Relaxed structures from a DFT study of gaseous ScEt3; name: triethylscandium

They can include metastable forms and fragments. An ion may have rearranged or come apart. Learned potentials proposed many of the starting structures.

The neutral form of ScEt3 (6 C, 15 H and 1 Sc atoms, singlet), relaxed in ωB97X-D3(BJ):
22
pbc="F F F"
Sc 0.124 -0.146 -0.117
C -2.372 -0.496 -0.473
C -1.338 -1.546 -0.902
H -3.339 -0.889 -0.118
H -2.589 0.231 -1.274
H -2.04 0.127 0.409
H -1.428 -1.789 -1.972
H -1.453 -2.473 -0.315
C 1.862 -1.395 1.258
C 0.809 -0.489 1.914
H 2.794 -0.852 1.031
H 2.133 -2.3 1.825
H 1.53 -1.834 0.271
H 1.278 0.278 2.548
H 0.111 -1.081 2.531
C 0.109 2.356 -0.659
C 1.123 1.387 -1.284
H -0.267 2.017 0.351
H 0.488 3.366 -0.43
H -0.793 2.479 -1.282
H 2.145 1.609 -0.929
H 1.113 1.44 -2.383

The cation of ScEt3 (6 C, 15 H and 1 Sc atoms, charge +1, doublet), relaxed in ωB97X-D3(BJ):
22
pbc="F F F"
Sc 0.032 -0.017 0.016
C -2.432 -0.129 -0.494
C -1.416 -1.145 -1.006
H -3.227 -0.565 0.127
H -2.9 0.482 -1.28
H -1.992 0.668 0.2
H -1.301 -1.129 -2.101
H -1.633 -2.172 -0.678
C 1.427 -1.653 1.358
C 0.783 -0.709 2.327
H 2.129 -1.158 0.656
H 2.057 -2.379 1.909
H 0.702 -2.281 0.802
H 1.36 0.127 2.739
H -0.109 -1.023 2.883
C 0.55 2.276 -0.868
C 1.369 1.037 -1.214
H -0.218 2.114 -0.036
H 1.14 3.112 -0.467
H -0.068 2.652 -1.697
H 2.42 1.117 -0.895
H 1.329 0.775 -2.282

The anion of ScEt3 (6 C, 15 H and 1 Sc atoms, charge -1, doublet), relaxed in ωB97X-D3(BJ):
22
pbc="F F F"
Sc -0.167 -1.361 0.382
C -1.079 0.852 2.505
C 0.197 0.229 1.92
H -1.697 1.317 1.716
H -1.719 0.088 2.985
H -0.901 1.636 3.27
H 0.822 -0.192 2.737
H 0.82 1.016 1.445
C -1.419 0.73 -1.527
C -1.855 -0.587 -0.864
H -2.209 1.232 -2.123
H -1.079 1.469 -0.777
H -0.564 0.572 -2.21
H -2.171 -1.316 -1.638
H -2.746 -0.416 -0.225
C 2.483 -0.199 -1.005
C 1.633 -1.478 -0.949
H 3.335 -0.243 -1.716
H 2.91 0.043 -0.014
H 1.877 0.678 -1.297
H 2.266 -2.34 -0.648
H 1.262 -1.728 -1.967
